Computed values

Be$_{3}$BN$_{3}$ (R3m), (11$\bar{2}$0) face by r2SCAN -> surface energy σ 1.57 J/m²
Y15Ga3TeS11 (P1), (122) surface by r2SCAN -> surface energy σ 0.72 J/m²
BeW$_{4}$B$_{4}$ (Cmcm), (010) face by PBEsol -> surface energy σ 2.45 J/m²
Be$_{4}$Sb$_{2}$Te$_{3}$ (I4$_{1}$/amd), (100) face by r²SCAN+rVV10 -> surface energy σ 0.68 J/m²
wurtzite CuI, (11$\bar{2}$0) face by r2SCAN -> surface energy σ 0.13 J/m²
anti-K2NiF4-type Ca$_{4}$P$_{2}$O, (110) face by r²SCAN+rVV10 -> surface energy σ 0.92 J/m²
BeBaSiO$_{2}$F$_{4}$ (P$\bar{1}$), (001) face by r2SCAN -> surface energy σ 0.04 J/m²
Nb$_{3}$Sr$_{2}$Rb$_{2}$O$_{10}$ (I4/mmm), (001) face by r²SCAN+rVV10 -> surface energy σ 0.26 J/m²